Computed values

crystal; space group; method; result
GaRh4Fe3; P42/mmc, tetragonal; DFT (r2SCAN); E(lowest non-altermagnetic order) − E(lowest altermagnetic order) -42.6 meV per magnetic atom
Mn2BaN2; Pnma, orthorhombic; DFT (r2SCAN); formation energy -0.68 eV/atom